DFT results

* K3Cs5S2Se2 [Cm, No. 8], +1.2% uniaxial strain along [100]: r²SCAN lowest optical phonon frequency at Γ (imaginary shown as negative) 33.34 1/cm, average electronic part of the relative permittivity 3.208, static refractive index n(0) averaged over directions 1.791